Calculated properties

formula; symmetry; functional; result
La3Pd2Si3; Cmcm, #63; r2SCAN; "free-carrier plasma energy without interband screening 2.07 eV; smallest principal Drude plasma energy ħω_p 1.55 eV; lowest plasmon energy 13.56 eV; solar absorptance α_s (opaque) 51 %; visible light transmission (VLT) through a 10 nm film 32 %; spectral width of the hyperbolic regime 0.00 eV"
thallium tetrachlorogallate; Pnma, #62; r2SCAN+rVV10; energy separation ΔE to the next valence band 0.00 eV
Sc4SbAsTe2; P2/m, #10; r2SCAN; Te-5p N(E_F) per eV per Te atom 0.079
La3Cu2Ga; Cmmm, #65; r2SCAN; "EFG tensor eigenvalue V_zz for Cu -0.93 ×10²¹ V/m²; EFG asymmetry (Cu) 0.72; Cu quadrupolar coupling magnitude 4.96 MHz; max. NQR freq. (Cu) 2.69 MHz; EFG tensor eigenvalue V_zz for Ga 1.47 ×10²¹ V/m²; EFG asymmetry (Ga) 0.81"
Ca6Ag5Zn; Cmmm, #65; r2SCAN; "spectral width of the hyperbolic regime 0.00 eV; mean ε2 over 800–2500 nm (interband only, no Drude term) 5.7"
LiTlCdTe2; C2/m, #12; r2SCAN+rVV10; "electron DOS effective mass 0.69 m0; effective conduction band density of states (300 K) 1.4e+19 cm^-3; energy offset of the second conduction band from the first 0.19 eV; effective mass of holes 0.96 m0; density-of-states mass m_d* for holes 1.6 m0; hole effective density of states (Nv) at room temperature 5.3e+19 cm^-3"
Sc2MgPt4Al; P4/mmm, #123; r2SCAN; "Pt–Al nearest-neighbor distance 2.75 angstrom; Sc–Pt nearest-neighbor distance 2.75 angstrom; Mg–Pt nearest-neighbor distance 2.79 angstrom"
CoRu; Pmma, #51; r2SCAN; "Ru quadrupolar coupling magnitude 17.4 MHz; max. NQR freq. (Ru) 5.06 MHz"